{"compound": "SnGeO4", "space_group": "Cmmm", "system": "-1.5% uniaxial strain along [001]", "method": "GW (G₀W₀@PBE)", "theoretical lowest direct band-gap energy E_dir [eV]": 2.726}
{"compound": "rhombohedral LiNb2AgO6", "space_group": "R32", "system": "+2% strain along [0001], no Poisson relaxation", "method": "DFT (PBE)", "strain energy [meV per atom]": 3.507, "uniaxial stress (tension positive) [GPa]": 4.715}
{"compound": "monoclinic YLuSi2O7", "space_group": "C2", "method": "DFT (PBEsol)", "orientationally averaged effective hole mass (harmonic average) [m0]": 2.572}
{"compound": "Sr2PdCdO4", "space_group": "P4/mmm", "method": "DFT (PBEsol)", "remark": "doubtful", "electronic DOS in a window of about ±0.2 eV centered on the Fermi energy [states/eV per atom]": 0.234}